Q: What does MACE-MPA-0 (machine-learned potential) give for the (1 0 1) face of tetragonal Ho2SbO2 (I4/mmm) (3.6 Å thick)?
A: The surface energy σ is 0.73 J m-2.

Q: What does HSE give for the (0 1 0) face of orthorhombic ScZr5Rh6 (Cmmm) (20.7 Å thick) (remark: doubtful: it includes the strain energy of another functional's geometry)?
A: The surface energy σ is 1.46 J m-2.

Q: What does GGA-PBEsol give for the (1 0 0) face of orthorhombic NaSr3Sb2H (Immm) (4.7 Å thick)?
A: The surface energy σ is 0.63 J m-2.

Q: What does r²SCAN give for the (110) surface of RaPo (Fm-3m) (12.9 Å film)?
A: The surface energy σ is 0.50 J m-2.

Q: What does r²SCAN give for the (1 1 0) face of tetragonal Sc2ZrZn (P4/mmm) (9.0 Å thick)?
A: The surface energy σ is 1.33 J m-2.

Q: What does GGA-PBEsol give for the (11-20) face of rhombohedral Fe3Co2Ni2 (R3m) (3.7 Å thick)?
A: The surface energy σ is 2.69 J m-2.

Task: estimate the HSE result for the (1 0 0) face of orthorhombic CaAuIn (Pnma) (3.6 Å thick) (remark: doubtful: it includes the strain energy of another functional's geometry).
Answer: surface energy σ 0.79 J m-2

Task: estimate the SevenNet-0 (machine-learned potential) result for the (11-20) face of trigonal TiTaW (P3m1) (11.3 Å thick).
Answer: surface energy σ 2.50 J m-2

Q: What does r²SCAN give for the (11-20) surface of ZrGe2O6 (P-31m) (9.8 Å film)?
A: The surface energy σ is 1.40 J m-2.

Task: estimate the vdW-DF2 result for the (110) surface of Y3CoTe (P21/m) (10.4 Å film) (remark: doubtful: it includes the strain energy of another functional's geometry).
Answer: surface energy σ 0.92 J m-2

Q: What does HSE give for the (11-20) face of trigonal Li2BaSrSb2 (P-3m1) (9.7 Å thick)?
A: The surface energy σ is 0.60 J m-2.

Task: estimate the r2SCAN+D3(BJ)-ATM result for the (001) surface of Ti5Ir6Zn (Immm) (6.2 Å film).
Answer: surface energy σ 2.83 J m-2

Task: estimate the MACE-MPA-0+D3(BJ) (machine-learned potential) result for the (1 1 0) face of double perovskite barium holmium niobate (5.9 Å thick).
Answer: surface energy σ 1.52 J m-2

Q: What does r²SCAN give for the (1 1 0) face of orthorhombic Zr3ZnO (Cmcm) (9.7 Å thick)?
A: The surface energy σ is 1.93 J m-2.

Q: What does r2SCAN+SOC give for the (0 0 1) face of orthorhombic Ti5Ru6Sb (Immm) (13.0 Å thick) (remark: doubtful: it includes the strain energy of another functional's geometry)?
A: The surface energy σ is 2.92 J m-2.

Q: What does GGA-PBEsol give for the (11-20) face of hexagonal RuNi2Cu (P-6m2) (3.8 Å thick)?
A: The surface energy σ is 2.69 J m-2.